* tetragonal yttrium indium titanium oxide YInTiO5 [P-4m2, No. 115]: r2SCAN volume 12.2 Å³ per atom
* orthorhombic Fe3GaO4F4 [Pmc21, No. 26]: r2SCAN+U volume 11.9 Å³ per atom
* rhombohedral iron nickel gallium telluride FeNi4GaTe2 [R3m, No. 160]: r2SCAN volume 17.4 Å³ per atom
* MgWMo2Se6 [P-1], no spin: r2SCAN+rVV10 volume 20.3 Å³ per atom
* orthorhombic manganese disilicide [Fddd, No. 70]: r2SCAN volume 11.6 Å³ per atom
* orthorhombic calcium scandium oxide Ca2Sc2O5 [Pbam, No. 55]: r2SCAN volume 12.4 Å³ per atom
* SrYAlTiO6 [P42/n]: r2SCAN volume 11.0 Å³ per atom
* Ag2RuSiSe5 [P-1], no spin: r2SCAN+rVV10 volume 21.2 Å³ per atom